DFT results

formula	system	method	remark	result
gaseous ZnMe(NEt2)	name: (diethylamido)(methyl)zinc	ωB97M-V//ωB97X-D3(BJ)	not checked against measurements; the ion is at best metastable	adiabatic EA -0.46 eV; vertical electron detachment energy of the anion 0.58 eV
gaseous BCl2(OEt)	name: dichloro(ethoxy)borane	r2SCAN-D4//ωB97X-D3(BJ)	not checked against measurements; the ion is at best metastable; a dipole-bound anion wouldn't show in this basis	adiabatic EA -0.12 eV
gaseous ZrCp(OH)	name: (cyclopentadienyl)(hydroxo)zirconium	CCSD(T)//ωB97X-D3(BJ)	not checked against measurements; a ground state's spin is unsure	adiabatic EA 0.30 eV; vertical electron detachment energy of the anion 0.37 eV
gaseous Ru(PhEt)(cod)	name: (1,5-cyclooctadiene)(ethylbenzene)ruthenium	ωB97M-V//ωB97X-D3(BJ)	not checked against measurements; the ion is at best metastable; a dipole-bound anion wouldn't show in this basis	adiabatic EA -0.44 eV
gaseous [LiH]2	name: lithium hydride dimer	r2SCAN-D4//ωB97X-D3(BJ)	not checked against measurements; the ion is at best metastable	adiabatic EA with rearrangement of the anion 0.14 eV; VDE of the anion after isomerisation 1.09 eV
gaseous CH3NCNCH3	-	ωB97M-V//ωB97X-D3(BJ)	not checked against measurements; the ion is at best metastable	adiabatic EA -0.59 eV
gaseous TiCl2(NH3)	name: amminedichlorotitanium	r2SCAN-D4//ωB97X-D3(BJ)	not checked against measurements; a ground state's spin is unsure	adiabatic EA 0.50 eV; vertical electron detachment energy of the anion 0.52 eV
gaseous Hf(NEt2)2	name: bis(diethylamido)hafnium	ωB97M-V//ωB97X-D3(BJ)	not checked against measurements; more diffuse functions might bind the anion more	adiabatic EA 0.03 eV; vertical electron detachment energy of the anion 0.18 eV
gaseous ZrCpMe	name: (cyclopentadienyl)(methyl)zirconium	B2GP-PLYP-D3(BJ)//ωB97X-D3(BJ)	not checked against measurements; a ground state's spin is unsure	adiabatic EA 0.41 eV; vertical electron detachment energy of the anion 0.42 eV
gaseous AlMe(OMe)2	name: dimethoxo(methyl)aluminium	CCSD(T)//ωB97X-D3(BJ)	not checked against measurements; the ion is at best metastable	adiabatic EA -0.03 eV; vertical electron detachment energy of the anion 0.92 eV
gaseous PH(OtBu)	name: (tert-butoxo)hydridophosphorus	ωB97M-V//ωB97X-D3(BJ)	not checked against measurements	adiabatic EA 0.81 eV
gaseous Ge	name: germanium atom	ωB97M-V//ωB97X-D3(BJ)	not checked against measurements; an atom's spin-orbit lowering may be too small	adiabatic EA 1.16 eV
gaseous ZrBr2	name: zirconium dibromide	CCSD(T)//ωB97X-D3(BJ)	not checked against measurements; a ground state's spin is unsure	adiabatic EA 1.66 eV; vertical electron detachment energy of the anion 1.67 eV
gaseous AlMe3	name: trimethylaluminium (TMA)	r2SCAN-D4//ωB97X-D3(BJ)	not checked against measurements; the ion is at best metastable	adiabatic EA 0.06 eV; vertical electron detachment energy of the anion 0.73 eV
gaseous SnCl(C2H4)	name: chloro(ethylene)tin	ωB97M-V//ωB97X-D3(BJ)	not checked against measurements	adiabatic EA 1.67 eV
gaseous NbCl	name: niobium monochloride	ωB97M-V//ωB97X-D3(BJ)	not checked against measurements; a ground state's spin is unsure	adiabatic EA 1.02 eV; vertical electron detachment energy of the anion 1.13 eV
gaseous HfPh(OMe)3	name: trimethoxo(phenyl)hafnium	PBE0-D3(BJ)//ωB97X-D3(BJ)	not checked against measurements; the ion is at best metastable	adiabatic EA -0.36 eV; vertical electron detachment energy of the anion 0.80 eV
gaseous CH2Cl2	name: dichloromethane	r2SCAN-D4//ωB97X-D3(BJ)	not checked against measurements	adiabatic electron affinity (optimised anion fragmented but still loosely held together) 0.79 eV; vertical photodetachment energy of the anion (loosely associated fragments) 3.57 eV
gaseous RuBr4	name: ruthenium tetrabromide	PBE0-D3(BJ)//ωB97X-D3(BJ)	not checked against measurements; a ground state's spin is unsure	adiabatic EA 3.90 eV; vertical electron detachment energy of the anion 4.27 eV
gaseous Hf(MeCp)	name: (methylcyclopentadienyl)hafnium	r2SCAN-D4//ωB97X-D3(BJ)	not checked against measurements; a ground state's spin is unsure; more diffuse functions might bind the anion more	adiabatic EA 0.51 eV; vertical electron detachment energy of the anion 0.48 eV
gaseous GaMe2(NEtMe)	name: (ethylmethylamido)dimethylgallium	r2SCAN-D4//ωB97X-D3(BJ)	not checked against measurements; the ion is at best metastable	adiabatic EA -0.05 eV; vertical electron detachment energy of the anion 0.68 eV
gaseous MnH(CO)5	name: pentacarbonylhydridomanganese	r2SCAN-D4//ωB97X-D3(BJ)	not checked against measurements	adiabatic EA 0.72 eV; vertical electron detachment energy of the anion 2.25 eV
gaseous ZnEt(NHtBu)	name: (tert-butylamido)(ethyl)zinc	PBE0-D3(BJ)//ωB97X-D3(BJ)	not checked against measurements; the ion is at best metastable	adiabatic EA -0.25 eV; vertical electron detachment energy of the anion 0.44 eV
gaseous Mo(iPrCp)2H2	name: dihydridobis(isopropylcyclopentadienyl)molybdenum	r2SCAN-D4//ωB97X-D3(BJ)	not checked against measurements; the ion is at best metastable	adiabatic EA -0.32 eV; vertical electron detachment energy of the anion 0.69 eV
gaseous CoI	name: cobalt monoiodide	ωB97M-V//ωB97X-D3(BJ)	not checked against measurements; a ground state's spin is unsure	adiabatic EA 1.44 eV
gaseous RuOF4	name: tetrafluorooxoruthenium	PBE0-D3(BJ)//ωB97X-D3(BJ)	not checked against measurements; a ground state's spin is unsure	adiabatic EA 4.29 eV; vertical electron detachment energy of the anion 4.83 eV
gaseous Ta(OMe)3	name: trimethoxotantalum	PBE0-D3(BJ)//ωB97X-D3(BJ)	not checked against measurements; the ion is at best metastable	adiabatic EA -0.34 eV; vertical electron detachment energy of the anion 0.42 eV
gaseous BCl2(OiPr)	name: dichloro(isopropoxy)borane	r2SCAN-D4//ωB97X-D3(BJ)	not checked against measurements; the ion is at best metastable; a dipole-bound anion wouldn't show in this basis	adiabatic EA -0.12 eV
gaseous CH3CH2SS	-	ωB97M-V//ωB97X-D3(BJ)	not checked against measurements	adiabatic EA 1.73 eV
gaseous SnMe3(OMe)	name: methoxotrimethyltin	ωB97M-V//ωB97X-D3(BJ)	not checked against measurements; the ion is at best metastable	adiabatic EA -0.35 eV; vertical electron detachment energy of the anion 1.32 eV
gaseous ZrMeCl2	name: dichloro(methyl)zirconium	r2SCAN-D4//ωB97X-D3(BJ)	not checked against measurements; a ground state's spin is unsure	adiabatic EA 1.01 eV; vertical electron detachment energy of the anion 1.07 eV
gaseous BFBr2	name: dibromofluoroborane	B2GP-PLYP-D3(BJ)//ωB97X-D3(BJ)	not checked against measurements	adiabatic EA 0.47 eV; vertical electron detachment energy of the anion 1.93 eV